compound & symmetry & case & theory & computed energy band gap [eV] \\
\hline
AlGaSb$_2$(100) slab & P$\bar{4}$m2 & 19.6 Å thick film & GGA-PBEsol & 0.53 \\